Calculated properties

| crystal | system | functional | remark | result |
|---|---|---|---|---|
| peroxide O-O dimer (self-trapped holes, defect charge +2) in amorphous In-Ga-O (1:1 In:Ga) | on atoms within a few Å of an O site at the VBM, initially bonded to Ga (1.82 Å), Ga (1.88 Å) and In (2.26 Å) | r2SCAN | a learned potential made the glass; not checked against measurements, and a related check on crystals missed; one site in one model | E_CBM - E(2+/0) 1.69 eV; E(2+/0) - E_VBM 0.06 eV |
| aqueous conversion of [CaCl(H2O)6]⁺ (pentagonal bipyramidal, singlet) to [CaCl(H2O)5]⁺ (octahedral, singlet) | equation balanced using liquid H2O | LC-ωPBE-D3(BJ)/SMD//B3LYP-D4 with no outer waters | not checked against measurements | standard Gibbs energy change at 25 °C -9.2 kJ/mol |
| a-InGaZnO₄ (low density, 5.24 g/cc) | H atom (neighbours Ga at 1.59 Å (which has 4 O); nearest O at 2.83 and 2.85 Å) at an O vacancy holding one H (charge 0; as H on metal; the missing O was bonded to 2 Ga and 1 Zn; nearest metals Ga at 1.8 Å, Ga at 2.0 Å, Zn at 2.3 Å, In at 3.4 Å and In at 3.9 Å) | LAK on r2SCAN geometries | not checked against measurements; a learned potential made the glass; it may ionize in a larger cell; this form is never the stable one in HSE06 | ¹H Fermi contact hyperfine coupling 63.4 MHz; smallest-magnitude eigenvalue of the ¹H hyperfine matrix 56.5 MHz; principal hyperfine parameter Aii of ¹H (second largest in magnitude) 58.2 MHz; ¹H A-tensor principal value (largest by absolute value) 75.6 MHz |
| amorphous SiO2 with 4.1 OH per nm² | surface O atom (bonded to Si, and to Si of the adsorbate; 0.4 Å below the adsorbate-free surface's top heavy atom) beside the adsorbed product of the step O-H* + SiMe2(NMe2)2 → O-SiMe(NMe2)2* + CH4, coverage 0.69 per nm² | r2SCAN+rVV10 | one small patch, and a learned potential made the glass; the surface is metastable, as it has a lower form; the product may have lower forms | interatomic distance between bonded O and Si atoms 1.60 Å; surface–adsorbate O–Si bond length 1.64 Å |
| an isolated pair of neutral Nb and Os atoms | lowest electronic state found, relative to the separate atoms | scalar-relativistic PBE0 | not checked against measurements; lacks spin-orbit coupling, which matters here | interaction energy ΔE_int at 1.1 Å 131.9 eV; interaction energy ΔE_int at 1.2 Å 77.32 eV; interaction energy ΔE_int at 1.3 Å 43.76 eV; interaction energy ΔE_int at 1.4 Å 23.15 eV; interaction energy ΔE_int at 1.5 Å 10.65 eV; interaction energy ΔE_int at 1.6 Å 3.265 eV |
| adsorbate-free Si(001)-(2x1) | band of the bend of SiH bonded to three Si (2 modes per cell) at the reacting site after the step SnH4(g) → SnH3* + H* (at the two atoms of one dimer (bare Si and bare Si)), 2.4 nm² supercell | rev-vdW-DF2 | not checked against measurements; the product may have lower forms | infrared band strength per cell for out-of-plane polarisation 2.0 km/mol |
| bare Ru(0001) slab | reaction HfI4 → HfI3* + I* at a full inhibitor layer of ethanol (bound by EtOH → C2H5O* + ½ H2; 5.7 per nm²), less one molecule per cell,, 1.57 nm² surface unit cell | optB88-vdW//r2SCAN+rVV10 | not checked against measurements; the inhibitors move aside, over an unknown barrier | reaction energy before product desorption, relative to the separated reactants -2.84 eV |
| a-InGaZnO (In:Ga:Zn = 1:3:6) | Zn atom (neighbours O at 2.03, 2.04, 2.04 and 2.27 Å; nearest metal Zn at 2.89 Å; 2.03 Å from the defect) at an O vacancy (charge +1; the missing O was bonded to 1 Ga and 3 Zn; nearest metals Zn at 1.7 Å, Zn at 2.0 Å, Zn at 2.6 Å, Ga at 2.7 Å and Ga at 3.4 Å) | r2SCAN | a learned potential made the glass; this form is never the stable one in HSE06 | atomic s spin population ρs in the PAW sphere 0.027 electrons; l = 1 projected spin population in the atom's PAW augmentation sphere 0.021 electrons; d contribution to the atomic spin moment inside the PAW sphere 0.010 electrons |